Relaxed structures from a DFT study of SiBr2N(CH3)2 adsorbed on Si/Ti-terminated C54-TiSi2(131) (axes a < b < c)

They can include metastable forms and reference structures, such as a clean host or a free molecule. Learned potentials proposed many of the starting structures, and made any amorphous part.

A slab (Br2C2H6NSi49Ti24), relaxed in rev-vdW-DF2 with the first 36 atoms held:
84
Lattice="11.2998 0 0 -0.3276 9.7828 0 0 0 25" pbc="T T F"
Ti 2.534 0.134 6.02
Si -0.004 1.211 6
Si 8.731 2.317 6.04
Ti 6.192 3.394 6.02
Si 3.653 4.472 6
Si 1.088 5.578 6.04
Ti 9.849 6.655 6.02
Si 7.311 7.733 6
Si 4.746 8.839 6.04
Si 6.667 0.95 6.575
Si 4.103 2.057 6.615
Ti 1.564 3.134 6.596
Si 10.325 4.211 6.575
Si 7.76 5.317 6.615
Ti 5.221 6.395 6.596
Si 2.682 7.472 6.575
Si 0.117 8.578 6.615
Ti 8.879 9.656 6.596
Si 4.083 0.167 8.302
Si 1.518 1.274 8.342
Ti 10.279 2.351 8.322
Si 7.74 3.428 8.302
Si 5.175 4.535 8.342
Ti 2.636 5.612 8.322
Si 0.098 6.689 8.302
Si 8.832 7.796 8.342
Ti 6.294 8.873 8.322
Si 8.189 1.013 8.918
Ti 5.651 2.09 8.898
Si 3.112 3.168 8.878
Si 0.547 4.274 8.918
Ti 9.308 5.351 8.898
Si 6.769 6.428 8.878
Si 4.204 7.535 8.918
Ti 1.666 8.612 8.898
Si 10.427 9.69 8.878
Si 0.518 2.385 10.625
Si 4.182 5.636 10.63
Ti 10.362 7.854 10.648
Si 7.831 8.905 10.625
Si 5.605 0.251 10.675
Ti 3.048 1.325 10.678
Si 9.259 3.518 10.688
Ti 6.716 4.582 10.658
Si 1.611 6.777 10.682
Ti 9.727 1.039 11.208
Si 7.228 2.145 11.181
Ti 2.096 4.284 11.214
Si 10.886 5.411 11.208
Ti 5.741 7.555 11.192
Si 3.216 8.672 11.197
Si 4.622 3.249 11.278
Si 8.276 6.517 11.285
Si 0.623 9.777 11.277
Ti 7.157 0.283 12.887
Si 4.67 1.264 12.909
Ti 10.8 3.528 12.897
Si 8.331 4.543 12.887
Ti 3.143 6.79 12.898
Si 0.66 7.817 12.865
Si 1.967 2.449 12.977
Si 5.674 5.714 12.968
Si 9.326 8.983 12.956
Ti 6.211 3.245 13.445
Si 3.688 4.263 13.45
Si 7.273 7.558 13.42
Si 11.235 1.052 13.49
Si 8.746 2.122 13.54
Si 1.072 5.388 13.478
Si 4.86 8.619 13.463
Ti 9.846 6.534 13.61
Ti 2.207 9.771 13.568
Si 3.396 7.662 15.181
N 2.602 9.254 15.676
H 4.727 0.592 15.911
H 0.716 8.273 15.928
Br 9.746 6.575 16.011
C 3.759 0.461 16.412
H 3.235 1.43 16.444
C 1.343 9.017 16.438
H 1.101 0.174 16.517
Br 4.395 6.933 17.098
H 3.937 0.114 17.443
H 1.576 8.651 17.453

A slab (Br2C2H6NSi49Ti24), relaxed in rev-vdW-DF2 with the first 36 atoms held:
84
Lattice="11.2998 0 0 -0.3276 9.7828 0 0 0 25" pbc="T T F"
Ti 2.534 0.134 6.02
Si -0.004 1.211 6
Si 8.731 2.317 6.04
Ti 6.192 3.394 6.02
Si 3.653 4.472 6
Si 1.088 5.578 6.04
Ti 9.849 6.655 6.02
Si 7.311 7.733 6
Si 4.746 8.839 6.04
Si 6.667 0.95 6.575
Si 4.103 2.057 6.615
Ti 1.564 3.134 6.596
Si 10.325 4.211 6.575
Si 7.76 5.317 6.615
Ti 5.221 6.395 6.596
Si 2.682 7.472 6.575
Si 0.117 8.578 6.615
Ti 8.879 9.656 6.596
Si 4.083 0.167 8.302
Si 1.518 1.274 8.342
Ti 10.279 2.351 8.322
Si 7.74 3.428 8.302
Si 5.175 4.535 8.342
Ti 2.636 5.612 8.322
Si 0.098 6.689 8.302
Si 8.832 7.796 8.342
Ti 6.294 8.873 8.322
Si 8.189 1.013 8.918
Ti 5.651 2.09 8.898
Si 3.112 3.168 8.878
Si 0.547 4.274 8.918
Ti 9.308 5.351 8.898
Si 6.769 6.428 8.878
Si 4.204 7.535 8.918
Ti 1.666 8.612 8.898
Si 10.427 9.69 8.878
Si 0.519 2.379 10.621
Si 4.168 5.641 10.613
Ti 10.373 7.837 10.642
Si 7.822 8.916 10.604
Si 5.602 0.259 10.684
Ti 3.047 1.328 10.671
Si 9.248 3.528 10.695
Ti 6.698 4.595 10.686
Si 1.617 6.767 10.665
Si 7.221 2.152 11.181
Ti 2.084 4.292 11.231
Si 10.874 5.414 11.207
Ti 5.74 7.559 11.191
Si 3.245 8.662 11.175
Ti 9.727 1.048 11.256
Si 4.6 3.26 11.286
Si 8.274 6.528 11.275
Si 0.646 9.755 11.282
Si 9.232 8.918 12.841
Ti 7.135 0.284 12.903
Si 4.679 1.272 12.9
Ti 10.785 3.565 12.891
Ti 3.147 6.783 12.865
Si 0.696 7.81 12.869
Si 2.007 2.446 13.001
Si 8.325 4.602 12.96
Si 5.618 5.732 12.962
Si 11.247 1.087 13.438
Ti 6.194 3.273 13.443
Si 8.657 2.2 13.502
Si 3.625 4.305 13.516
Si 1.115 5.36 13.531
Ti 9.88 6.573 13.54
Si 7.207 7.567 13.498
Si 4.764 8.609 13.49
Ti 2.242 9.741 13.534
Si 0.232 0.024 15.492
N 1.706 9.601 15.715
H 1.83 7.475 15.884
H 2.28 1.939 15.956
Br 10.256 7.669 15.998
H 3.76 0.963 16.175
C 2.676 1.001 16.367
C 2.186 8.373 16.404
H 3.286 8.368 16.385
Br 10.792 1.123 17.358
H 2.498 0.983 17.454
H 1.839 8.355 17.452

A slab (Br2C2H6NSi49Ti24), relaxed in rev-vdW-DF2 with the first 36 atoms held:
84
Lattice="11.2998 0 0 -0.3276 9.7828 0 0 0 25" pbc="T T F"
Ti 2.534 0.134 6.02
Si -0.004 1.211 6
Si 8.731 2.317 6.04
Ti 6.192 3.394 6.02
Si 3.653 4.472 6
Si 1.088 5.578 6.04
Ti 9.849 6.655 6.02
Si 7.311 7.733 6
Si 4.746 8.839 6.04
Si 6.667 0.95 6.575
Si 4.103 2.057 6.615
Ti 1.564 3.134 6.596
Si 10.325 4.211 6.575
Si 7.76 5.317 6.615
Ti 5.221 6.395 6.596
Si 2.682 7.472 6.575
Si 0.117 8.578 6.615
Ti 8.879 9.656 6.596
Si 4.083 0.167 8.302
Si 1.518 1.274 8.342
Ti 10.279 2.351 8.322
Si 7.74 3.428 8.302
Si 5.175 4.535 8.342
Ti 2.636 5.612 8.322
Si 0.098 6.689 8.302
Si 8.832 7.796 8.342
Ti 6.294 8.873 8.322
Si 8.189 1.013 8.918
Ti 5.651 2.09 8.898
Si 3.112 3.168 8.878
Si 0.547 4.274 8.918
Ti 9.308 5.351 8.898
Si 6.769 6.428 8.878
Si 4.204 7.535 8.918
Ti 1.666 8.612 8.898
Si 10.427 9.69 8.878
Si 0.524 2.382 10.647
Ti 6.698 4.598 10.645
Si 4.174 5.651 10.621
Si 7.83 8.915 10.618
Si 5.589 0.261 10.689
Ti 3.055 1.331 10.681
Si 9.265 3.511 10.677
Si 1.613 6.768 10.68
Ti 10.364 7.841 10.679
Ti 9.735 1.024 11.229
Si 7.206 2.153 11.185
Ti 2.11 4.293 11.181
Si 10.881 5.394 11.21
Ti 5.741 7.566 11.178
Si 3.243 8.662 11.178
Si 4.617 3.266 11.299
Si 8.264 6.534 11.255
Si 0.635 9.764 11.274
Si 8.272 4.587 12.781
Ti 7.123 0.258 12.878
Si 4.68 1.3 12.928
Ti 3.137 6.787 12.884
Si 0.692 7.757 12.902
Si 1.984 2.494 12.99
Ti 10.725 3.545 12.965
Si 5.63 5.736 12.954
Si 9.257 8.948 12.97
Si 0.048 0.97 13.428
Si 8.676 2.107 13.416
Ti 2.221 9.772 13.431
Si 3.625 4.304 13.507
Si 1.17 5.278 13.517
Si 7.186 7.57 13.483
Si 4.753 8.616 13.517
Ti 6.239 3.286 13.555
Ti 9.858 6.489 13.588
Si 9.794 3.796 15.3
H 0.862 2.623 15.906
Br 7.345 3.875 15.915
Br 9.818 6.728 16.039
N 10.423 3.389 16.84
C 0.491 2.873 16.91
H 1.173 3.622 17.351
H 0.517 1.96 17.532
H 8.889 4.155 18.08
C 9.905 3.755 18.151
H 10.546 4.524 18.618
H 9.889 2.87 18.811

A slab (Br2C2H6NSi49Ti24), relaxed in rev-vdW-DF2 with the first 36 atoms held:
84
Lattice="11.2998 0 0 -0.3276 9.7828 0 0 0 25" pbc="T T F"
Ti 2.534 0.134 6.02
Si -0.004 1.211 6
Si 8.731 2.317 6.04
Ti 6.192 3.394 6.02
Si 3.653 4.472 6
Si 1.088 5.578 6.04
Ti 9.849 6.655 6.02
Si 7.311 7.733 6
Si 4.746 8.839 6.04
Si 6.667 0.95 6.575
Si 4.103 2.057 6.615
Ti 1.564 3.134 6.596
Si 10.325 4.211 6.575
Si 7.76 5.317 6.615
Ti 5.221 6.395 6.596
Si 2.682 7.472 6.575
Si 0.117 8.578 6.615
Ti 8.879 9.656 6.596
Si 4.083 0.167 8.302
Si 1.518 1.274 8.342
Ti 10.279 2.351 8.322
Si 7.74 3.428 8.302
Si 5.175 4.535 8.342
Ti 2.636 5.612 8.322
Si 0.098 6.689 8.302
Si 8.832 7.796 8.342
Ti 6.294 8.873 8.322
Si 8.189 1.013 8.918
Ti 5.651 2.09 8.898
Si 3.112 3.168 8.878
Si 0.547 4.274 8.918
Ti 9.308 5.351 8.898
Si 6.769 6.428 8.878
Si 4.204 7.535 8.918
Ti 1.666 8.612 8.898
Si 10.427 9.69 8.878
Si 0.509 2.394 10.62
Si 4.188 5.664 10.623
Si 7.826 8.888 10.623
Si 5.602 0.246 10.661
Ti 3.043 1.337 10.654
Si 9.256 3.514 10.686
Ti 6.711 4.574 10.671
Si 1.606 6.776 10.673
Ti 10.363 7.845 10.665
Ti 9.734 1.029 11.185
Si 7.221 2.135 11.207
Ti 2.086 4.315 11.188
Si 10.881 5.404 11.175
Si 3.185 8.681 11.18
Si 0.943 0.008 11.284
Si 4.607 3.279 11.267
Si 8.269 6.505 11.302
Ti 5.735 7.569 11.363
Si 4.624 1.31 12.811
Ti 7.15 0.259 12.88
Si 1.984 2.482 12.937
Ti 10.792 3.548 12.889
Si 8.327 4.497 12.931
Ti 3.164 6.791 12.872
Si 0.697 7.816 12.908
Si 5.642 5.623 12.997
Si 9.32 8.993 12.961
Ti 9.88 6.497 13.441
Si 11.243 1.057 13.472
Si 8.794 2.055 13.504
Si 3.555 4.311 13.495
Si 1.118 5.381 13.527
Si 7.425 7.502 13.491
Si 4.644 8.744 13.509
Ti 2.52 0.044 13.557
Ti 6.197 3.189 13.566
Si 4.522 9.755 15.603
N 3.034 0.238 15.748
H 2.946 2.365 15.911
Br 5.78 2.217 16.046
H 2.415 7.907 15.986
H 0.943 8.911 16.157
H 1.452 1.501 16.355
C 2.551 1.476 16.416
C 2.021 8.853 16.382
H 2.853 1.488 17.478
Br 5.179 8.758 17.549
H 2.165 8.869 17.475
